amorphous Ga-Zn oxide (Ga:Zn = 2:1), O atom (bonded to 2 Ga and 1 Zn; 3.32 Å from the defect) at interstitial H (charge +1; as a hydroxyl; nearest metals Ga at 2.5 Å, Zn at 2.6 Å, Ga at 3.2 Å, Zn at 3.3 Å and Ga at 3.3 Å) by r²SCAN (remark: not checked against measurements; a learned potential made the glass; includes a lasting rearrangement of the glass; without the cell's charged background, about 0.2 eV higher per unit of positive charge; with the core hole its sign may differ) => initial-state oxygen 1s core-electron binding energy minus its mean value in the film without defects 0.39 eV, change in the atom's initial-state O 1s binding energy on introducing the defect 0.10 eV